Simulation summary

## an extra Al atom in amorphous Al2O3, Fermi level at mid-gap
DD-PBE0 on r2SCAN geometries results
remark: not checked against measurements; a learned potential made the glass
most stable charge state: 3 e

## Ru-on-Ru(0001) thermal ALD with (η⁴-TMM)Ru(CO)3 dosed first, O2 second and CH3OH third, doses: 10 Pa for 2 s then 100 Pa for 10 s then 100 Pa for 10 s, with 5 s purges, tmm: trimethylenemethane
a mean-field microkinetic model on RPBE//rev-vdW-DF2 (worse than guessing on published processes) results
remark: this model missed its lab check; the model has no sink for the precursor's carbon, so any that stays limits growth; no sign that the precursor is stable
highest temperature of the ALD window (scanned from 50 to 400 °C): 400 °C

## 180° domain boundary on (21-30) in wurtzite BN, an IDB* with a kink every 2½ cells, whose step moves those kinks, at +4% biaxial strain across the polar axis
HSE06 on r2SCAN+rVV10 geometries results
remark: not checked against measurements
wall energy: 765.1 mJ/m²
barrier for the whole wall to move one step: 631.4 mJ/m²

## amorphous Al2O3 with 7.2 OH per nm², reaction O-H* + Hf(NMe2)4 → O-Hf(NMe2)3* + HNMe2 (Hf(NMe2)4 = tetrakis(dimethylamido)hafnium) at a full inhibitor layer of butylphosphonic acid (bound by BuPO3H2 + OH* → PC4H10O3* + H2O; 5.4 per nm²), 1.11 nm² cell, gas at 10 Pa
transition-state theory on optB88-vdW//r2SCAN+rVV10 results
remark: not checked against measurements; from a constrained structure, not a true saddle; one patch of a glass that a learned potential made; the final products' energy is unknown; the reference layer relaxed to a lower form; the slab has a lower form; with estimated vibrations
log10 of the net rate per site in s⁻¹, ignoring competing reactions (150 °C): -174.1
log10 of the net rate per site in s⁻¹, ignoring competing reactions (250 °C): -141.9
log10 of the net rate per site in s⁻¹, ignoring competing reactions (350 °C): -119.9

## wurtzite GaN alloyed with Y at 8.33% of the cation sites, (0001) film at -3% biaxial strain, one quasi-random Ga44Y4N48 cell, lowest unconstrained path found for polarization reversal in 48 formula units
HSE06 on r2SCAN+rVV10 geometries results
theoretical band gap (at the transition state): 3.25 eV

## reaction RhCl(CO)2(g) + Al(CH3)3(g) → Rh(s) + Al(CH3)2Cl(g) + 2 CO(g) + CH3(g)
ωB97M-V with measured sublimation enthalpies results
remark: this method missed its lab check
reaction enthalpy at 298 K: -0.24 eV

## antipolar o-ZrO2 (210) film (Pbca, freestanding, 8 cation layers thick), indexed on a 10.1 × 5.3 × 5.1 Å cell, bare
r2SCAN+rVV10 results
remark: not checked against measurements
surface stress along the cell's 5.08 Å edge (positive if tensile): -2.64 N/m
surface stress perpendicular to the cell's 5.08 Å edge (positive if tensile): 0.61 N/m
magnitude of the shear surface stress along the cell's 5.08 Å edge: 0.00 N/m

## chlorine-covered germanium (001) 2×1 surface, reaction SiH4(g) + Cl* → H* + SiH3Cl(g) (exchange with a surface group; the two bonds swap partners) at a surface Ge atom, 2.56 nm² cell
HSE06-D3(BJ)//r2SCAN+rVV10 results
remark: not checked against measurements
activation barrier (from the adsorbed state): 1.20 eV
transition-state energy (relative to the separated reactants): 1.03 eV
reverse barrier (from the adsorbed products): 1.45 eV
overall barrier (largest rise from any state to a later one, desorption included): 1.20 eV

## B1 MgO, interstitial Pd atom
HSE06 hybrid DFT results
remark: a lower state may be missing; less sure for a partly filled d or f shell; a charge may not be stable; the host's gap may be too narrow; this method missed its lab check
transition level above valence band (+3/+2): 0.22 eV
transition level below conduction band (+3/+2): 6.32 eV

## gaseous V(NMe2), name: (dimethylamido)vanadium
ωB97M-V without VV10//ωB97X-D3(BJ) results
dipole moment: 0.72 D

## wurtzite GaN alloyed with In at 16.7% of the cation sites, (0001) film at -2% biaxial strain, one quasi-random Ga40In8N48 cell
DFT-LDA results
remark: not checked against measurements
longitudinal sound speed along c at open circuit: 7.89 km/s

## Rh/TiN/Rh via interface, fcc Rh(111) on both sides, with 3 atomic planes of N-terminated rock-salt TiN(111), listed from the bottom up, matched at 9:7:9 surface cells, strained by up to 1.2%, each crystal's close-packed rows turned from the last one's by 19° then 19°, the two leads aligned
PBEsol + Landauer transport results
remark: the same calculation in r2SCAN missed its lab check on sharp joins of pure metals; an idealized interface
specific resistance: 2.21 fΩ m²
mean electron reflection probability: 82.8 %
Landauer conductance per area: 0.3746 ×10¹⁵ S/m²

## Si_DB–S complex (Si back-bonded to Ge, O and Si) close to the interface of the HfO2/SiO2 bilayer with Si0.75Ge0.25(001) fully strained to Si, 0.6 Å into the Si0.75Ge0.25 from interface 1, the upper (001) face of Si0.75Ge0.25 against SiO2
HSE06 hybrid DFT results
remark: one site in one model; a metastable level; a lower structure may be missing; this method missed its lab check
transition level above valence band of Si0.75Ge0.25 (0/-1): 0.25 eV

## free pair of neutral niobium and rhenium atoms, lowest electronic state found, relative to the separate atoms
scalar-relativistic PBE0 results
remark: not checked against measurements
interaction energy (0.35 Å apart): 10305.5 eV
interaction energy (0.4 Å apart): 7070.1 eV
interaction energy (0.45 Å apart): 4949.8 eV
interaction energy (0.5 Å apart): 3486.9 eV
interaction energy (0.6 Å apart): 1847.2 eV
interaction energy (0.7 Å apart): 1055.4 eV

## the gas-phase dissociation Ru(C2H4)(CO)4 → Ru(CO)4 + C2H4
B2GP-PLYP-D3(BJ)//ωB97X-D3(BJ) results
remark: not checked against measurements
bond dissociation energy at 0 K: 1.25 eV

## the aqueous reaction H2O + GeH(OH)(GeH3)2 → H2 + Ge(OH)2(GeH3)2, undissociated molecules at 1 mol/L in pure water, no explicit solvent
ωB97M-V/C-PCM//B3LYP-D4 results
remark: checked against only a few measurements
Gibbs energy of reaction at 25 °C: -20.7 kJ/mol

## Si(001)-(2×1) with no spectator adsorbates around the reaction site, reaction SiHCl2* → SiHCl* + Cl* (decomposition of an adsorbed fragment; the group's Cl moves to a surface Si atom that is three or more bonds from its site, and its Si atom bonds to a surface Si atom that is two bonds from its site) at the two atoms of one dimer (Si-SiHCl2 and Si-H), 2.36 nm² cell
transition-state theory on RPBE//r2SCAN+rVV10 results
remark: r2SCAN+rVV10 missed its lab check on barriers; a state with two lone dangling bonds may have a lower, spin-polarized form
log10 of the rate constant of crossing the barrier in s⁻¹ (from the start of the path, 400 °C): 6.9
log10 of the rate constant of crossing the barrier in s⁻¹ (from the start of the path, 600 °C): 8.1
log10 of the rate constant of crossing the barrier in s⁻¹ (from the start of the path, 800 °C): 8.9
log10 of the rate constant of crossing the barrier in s⁻¹ (from the start of the path, 1000 °C): 9.5

## cubic Al (Fm-3m), vacancy
PBEsol + dilute-defect thermodynamics with r2SCAN vibrations results
remark: the same calculation in r2SCAN missed its lab check on diffusion in compounds, but not in pure metals
log10 of the equilibrium concentration per lattice site at 400 °C: -5.2

## gaseous HfBr3⁻, singlet, anion of: hafnium tribromide
ωB97X-D3(BJ) results
Hirshfeld charge on the Hf atom: -0.05 e
Hirshfeld charge on each Br atom: -0.32 e

## a-InGaZnO4 model prepared by cooling at 270 K/ps, Ga atom (bonded to 5 O; 2.28 Å from the defect) at interstitial H (charge -1; as a hydroxyl; nearest metals Ga at 2.3 Å, Ga at 2.3 Å, Zn at 2.4 Å, Zn at 2.5 Å and In at 3.2 Å)
r2SCAN meta-GGA results
remark: such values missed their lab check; a learned potential made the glass; metals trap two of the electrons, and in HSE06 such forms are almost never as stable as charge +1; includes a lasting rearrangement of the glass
quadrupole coupling C_Q of ⁷¹Ga: -13.5 MHz
field-gradient asymmetry η: 0.88

## amorphous SiO2 with 4.1 × 10¹⁴ F atoms/cm², etch step (*O)SiF3 + CF2(g) → SiF3-CF2-*O (CF2 inserting into the Si-O back bond; once the site has reacted with 1 HF), at a site with one Si that starts bonded to F at 1.56, F at 1.57, F at 1.57 and O at 1.61 Å, whose 1.61 Å bond breaks, 1.45 nm² cell
transition-state theory on HSE06-D3(BJ)//r2SCAN+rVV10 results
remark: r2SCAN+rVV10 missed its lab check on barriers; one patch of a glass that a learned potential made; one site of one small amorphous model; the surface is metastable, as it has a lower form
log10 of the rate of crossing the barrier in s⁻¹ (from the gas at 1 Torr, per free site, 25 °C): -8.7
log10 of the rate of crossing the barrier in s⁻¹ (from the gas at 1 Torr, per free site, 250 °C): -4.9
log10 of the rate of crossing the barrier in s⁻¹ (from the gas at 1 Torr, per free site, 600 °C): -2.8
log10 of the rate constant of crossing the barrier in s⁻¹ (from the adsorbed state, 25 °C): -1.1
log10 of the rate constant of crossing the barrier in s⁻¹ (from the adsorbed state, 250 °C): 3.5

## SiGe (F-43m) with P on 3.12% of the Si sites (7.3×10²⁰ cm⁻³), ordered alloy, periodic array of neutral dopants, at the undoped r2SCAN lattice, no spin-orbit coupling
HSE06 on r2SCAN geometries results
remark: not checked against measurements
dopant scattering potential for electrons (rms matrix element times cell volume, between states 0.57 Å⁻¹ apart and 0.04 eV from the band edge): 2 eV Å³

## ScPtGa (Pnma), r2SCAN structure, axes b < a < c
r2SCAN + SOC results
ballistic conductance per area (across the (001) plane): 0.333 ×10¹⁵ S/m²
ballistic conductance per area (across the (100) plane): 0.607 ×10¹⁵ S/m²
ballistic conductance per area (across the (010) plane): 0.499 ×10¹⁵ S/m²
ballistic conductance per area (across the (110) plane): 0.571 ×10¹⁵ S/m²
ballistic conductance per area (across the (101) plane): 0.553 ×10¹⁵ S/m²
ballistic conductance per area (across the (011) plane): 0.464 ×10¹⁵ S/m²

## 4H-SiC (P63mc), interstitial B, 4H polytype, charge 0, spin 1/2, about Cs symmetry, nucleus: Si with 3 C at 1.86 to 1.87 Å and 1 B at 1.87 Å, 2.88 Å from the atom with the most spin
DD-PBE0 on HSE06 geometries results
remark: this charge is never the stable one; the isotropic part lacks core polarization
isotropic ²⁹Si hyperfine coupling a: -128 MHz
axial ²⁹Si hyperfine coupling b (A∥ = a + 2b): -13.0 MHz

## clean TiN(100), inhibitor layer of butyltrihydroxysilane (bound by Si(nBu)(OH)3 → SiC4H11O3* + ½ H2), 1.78 nm² cell
rev-vdW-DF2//r2SCAN+rVV10 results
remark: r2SCAN+rVV10 missed its lab check on layers' densities and losses; its electronic state is in doubt
reaction energy per added molecule (from 3.9 to 4.5 per nm²): -3.04 eV
reaction energy per added molecule (from 4.5 to 5 per nm²): -2.60 eV
reaction energy per added molecule (from 5 to 5.6 per nm²): -2.69 eV

## the aqueous oxidation of the Si-Si bond of SiH2(SiH3)-SiH3 (a cluster model of silicon) by H2O2 with HCl, 3 further explicit waters, etchant at 1 mol/L, its parts already together, one-step oxidation
DLPNO-CCSD(T)/CBS//B3LYP-D4 plus ωB97M-V/SMD solvation results
remark: this method missed its lab check
Gibbs energy barrier at 25 °C (largest rise from the reactants or any minimum reached first): 136.1 kJ/mol
log10 of the Eyring rate per bond in s⁻¹ (25 °C, 1 mol/L of preassociated etchant): -11.0

## SiHCl2 on Ni/Si-terminated NiSi(111) with preadsorbed acac (1.9 nm⁻²), 1.54 nm² cell, acac: acetylacetonate
rev-vdW-DF2 results
net Bader charge on the adsorbate: -0.27 e
work function change on adsorption: 0.27 eV
highest harmonic wavenumber of the adsorbate: 2160 cm-1

## the gas-phase reaction HfCp2Cl2 + SiH3OSiOSiH3 → Hf(SiCl(OSiH3)2)Cp2Cl, second reactant: a molecular model of a twofold Si, which is a silylene; surface modeled: silica
ωB97M-V//ωB97X-D3(BJ) results
Eckart tunneling factor at the highest transition state (100 °C): 1
Eckart tunneling factor at the highest transition state (200 °C): 1
Eckart tunneling factor at the highest transition state (300 °C): 1
Eckart tunneling factor at the highest transition state (400 °C): 1

## Co(CH2CHCH2)(CO)3(a) + H(a) → Co(CO)3(a) + CH3CHCH2(a) on CoSi2(111) (Si-terminated)
harmonic transition-state theory on rev-vdW-DF2 results
remark: this method missed its lab check on barriers; an adsorbed state has a lower form, perhaps behind a barrier; the path may rise further; a lower path, on which other bonds change too, may exist; only an estimate, as no saddle converged
log10 of the forward rate constant in s⁻¹ (200 °C, per site at unit coverages): 2.8
log10 of the forward rate constant in s⁻¹ (300 °C, per site at unit coverages): 4.5
log10 of the forward rate constant in s⁻¹ (400 °C, per site at unit coverages): 5.7

## transition state of the gas-phase oxidative addition RhCp(CO) + CH3OH → RhH(CH3O)Cp(CO), singlet path
ωB97X-D3(BJ) results
magnitude of the imaginary frequency: 1159 cm-1
total Hirshfeld charge on the first reactant's atoms: 0.20 e

## reaction ZnO(g) → Zn(g) + O(g)
CCSD(T)//ωB97X-D3(BJ) results
remark: not checked against measurements; the neutral has a lower form
bond dissociation energy at 0 K: 1.06 eV

## gaseous Nb(SiH3)Cl4, name: tetrachloro(silyl)niobium
ωB97X-D3(BJ) results
largest Cl-Nb-Si angle: 117 degrees